Simulation summary

Crystal  Symmetry  Case  Theory  Remark  Result
F3 Li2 Na1 O3 W1  R3  -  DFT-PBEsol  -  conduction-band effective mass 4.52 m₀
Ba1 Cu3  R-3m  in the BaPt3 lattice  DFT-HSE06  doubtful  average band velocity magnitude at E_F 6.652 10⁵ m/s
Au1 Ir2  I4/mmm  -  PET-OMAD-S (machine-learned potential)  -  isotropic shear modulus μ (Hill approximation) 109.5 GPa; VRH Young's modulus 287.8 GPa; C11 469.1 GPa; C12 157.4 GPa; C13 194.5 GPa; C33 324.0 GPa
Al2 In4 N1 Sb5  Pm  -  DFT-HSE06  -  average DOS within approximately ±0.4 eV of the Fermi level 0.102 states/eV per atom
In1 Pt2 Sc1  Cmcm  -  SevenNet-0 (machine-learned potential)  -  bulk modulus 148 GPa
Ag2GaO4  I41/a  -  DFT-PBEsol  -  V/N 11 Å3/atom
Gd6Ga2CO  Fm-3m  -  DFT-r2SCAN  doubtful: the cell and its end members may not have kept one structure  mixing enthalpy with respect to Pm-3m Gd3GaO and Pm-3m Gd3GaC -59.44 meV/atom
Au4 Ca2 Ga1 In2 Zn1  C222  -  DFT-PBEsol  -  V/N 21 Å3/atom